When an O atom (bonded to 1 In and 2 Zn at 1.96 to 2.06 Å) in amorphous InGaZnO4 of low density (5.53 g/cm³) (defect-free, quenched sample 6) is calculated with r2SCAN with semicore states (remark: such values missed their lab check; a learned potential made the glass), the NQCC C_Q for ¹⁷O is 4.25 MHz.
When an O atom (bonded to 3 Ga; 3.74 Å from the defect) at interstitial H (charge +1; as a hydroxyl; nearest metals Ga at 2.4 Å, In at 2.5 Å, Ga at 2.5 Å, Zn at 2.6 Å and Ga at 2.9 Å) in amorphous In-Ga-Zn oxide (In:Ga:Zn = 2:2:1) is calculated with LAK on r2SCAN geometries (remark: such values missed their lab check; a learned potential made the glass), the NQCC C_Q for ¹⁷O is 3.81 MHz.
We ran LAK on r2SCAN geometries on an O atom (bonded to 3 Ga at 1.83 to 2.19 Å) (the lower in coupling of 2 such) in amorphous Ga2O3 (quenched structure 3, no defects) (remark: such values missed their lab check; a learned potential made the glass) and found that its NQCC C_Q for ¹⁷O is 4.11 MHz.
When an O atom (bonded to 2 Ga and 1 Zn; 2.56 Å from the defect) at interstitial H (charge -1; as H on metal; nearest metals In at 1.8 Å, Ga at 2.2 Å, Ga at 2.7 Å, Zn at 3.1 Å and In at 3.1 Å) in amorphous oxide with a metal composition of In:Ga:Zn = 1:2:1 is calculated with r2SCAN meta-GGA (remark: such values missed their lab check; a learned potential made the glass; usually not the lowest form at this charge), the NQCC C_Q for ¹⁷O is 4.42 MHz and the asymmetry η_Q of the quadrupole coupling tensor is 0.47.